Task: estimate the LAK on r2SCAN geometries result for a Zn atom (bonded to 4 O; 3.30 Å from the defect) at an O vacancy (charge +2; the missing O was bonded to 1 In, 1 Ga and 1 Zn; nearest metals Ga at 1.8 Å, Zn at 1.8 Å, In at 2.2 Å, Zn at 2.8 Å and Zn at 3.3 Å) in amorphous InGaZnO4 of low density (5.53 g/cm³) (remark: such values missed their lab check; a learned potential made the glass).
Answer: QCC C_Q for Zn-67 -23.1 MHz